We ran v2-sregTM on TaAlB (space group Cmcm) and found that its density of states within about 0.2 eV of the Fermi level is 0.330 states/eV per atom.